First-principles data

a 6-atom Pd cluster on Ti(0001), lowest form found, unreacted with the surface by RPBE (remark: the same calculation in r2SCAN+rVV10 missed its lab check; the slab's magnetism may be an artefact; this method wrongly makes the bulk metal magnetic) -> E/atom above the bulk metal -1.20 eV
GaP, oxygen-for-phosphorus substitution next to a zinc-for-gallium substitution, charge 0, atom: P with 1 Zn at 2.29 Å and 3 Ga at 2.34 to 2.36 Å, 2.3 Å from the defect by r2SCAN meta-GGA -> QTAIM atomic charge of P in the ground state -0.81 e, change in P Bader charge relative to the perfect crystal -0.01 e
S substituting for Si at the coincidence interface of tetragonal MoSi2(110) with Ru(0001), one impurity atom per 1.24 nm², near-coincidence match of 7:19 surface cells, in-plane rotation 4.2°, misfit accommodated by straining the ruthenium 1.6% and 1.3% by r2SCAN meta-GGA (remark: not checked against measurements; an idealized interface, with no sites tried inside the Ru) -> solute binding energy at the most stable site relative to a substitutional site in bulk MoSi2, negative if bound -1.21 eV
surface reaction SiH3Cl* → SiH2Cl* + H* on the silicon-terminated (111) face of C54-phase TiSi2 at an initial N(CH3)2 coverage of 3.7 per nm², 1.36 nm² of surface per periodic cell by harmonic transition-state theory on optB88-vdW//rev-vdW-DF2 (remark: the same calculation in rev-vdW-DF2 missed its lab check on clean surfaces' barriers; any barrier to entering the layer is left out; no saddle, as the path falls straight to the products) -> log10 γ (reaction probability per gas-phase collision with the surface, no blocking by the layer, 300 °C) -2.8
a single Co adatom on two layers of pseudomorphic Pd on Mo(110) by transition-state theory on PBEsol with r2SCAN+rVV10's prefactor (remark: not checked against measurements; probably depends on the cell's size; the added element's arrangement is assumed) -> single-path hopping rate in the most favourable direction at 25 °C 0.16 s⁻¹, single-path hopping rate in the most favourable direction at 100 °C 76 s⁻¹, single-path hopping rate in the most favourable direction at 250 °C 88000 s⁻¹, single-path hopping rate in the most favourable direction at 400 °C 4.4e+06 s⁻¹
ordered Hf0.5Zr0.5O2 in Pc, aluminum-for-hafnium substitution next to a nitrogen-for-oxygen substitution, polar orthorhombic phase, Hf and Zr in alternate (001) planes, charge +3, spin 1/2, on the O site with 2 Hf and 1 Zr at a mean 2.11 Å, about C1 symmetry, nucleus: Zr with 7 O at 2.09 to 2.28 Å, 3.19 Å from the atom with the most spin by HSE06 hybrid DFT (remark: the isotropic part is numerically unsure by about 3 MHz; the isotropic part lacks core polarization) -> A(⁹¹Zr) principal value (smallest in magnitude) -7.12 MHz, ⁹¹Zr principal hyperfine coupling constant of intermediate magnitude -7.29 MHz, largest-magnitude principal value of the ⁹¹Zr hyperfine tensor -11.9 MHz
cubic SrTiO3, calcium-for-strontium substitution by r2SCAN with HSE06 band edges (remark: the carriers may be the host's own; a charge may not be stable) -> most positive stable charge state 2 e
N diffusion along the symmetrical [1-10] tilt boundary (Σ = 3, (111) boundary plane) in face-centred cubic Cu by RPBE (remark: the same calculation in r2SCAN missed its lab check) -> relative stability of substitutional N (energy above the lowest-energy N state there) 0.72 eV, relative energy of interstitial N, referenced to the most stable N state there 0.00 eV